According to GGA-PBEsol, randomly distributed N interstitials in nickel monosilicide in Pnma (12.0 per 100 lattice sites) (remark: a cell changed shape, which a film might not allow) has a shortest N–N distance of 2.83 Å, a minimum N–Ni nearest-neighbor distance of 1.86 Å, a minimum N–Si nearest-neighbor distance of 1.71 Å, a shortest Ni–Ni distance of 2.46 Å, a minimum Ni–Si nearest-neighbor distance of 2.16 Å and a shortest Si–Si distance of 2.47 Å.
At the GGA-PBEsol level, randomly distributed N interstitials in cobalt metal in P6<sub>3</sub>/mmc (3.1 per 100 lattice sites, begun with parallel moments) shows a shortest N–N distance of 4.28 Å, a minimum N–Co nearest-neighbor distance of 1.81 Å and a shortest Co–Co distance of 2.33 Å.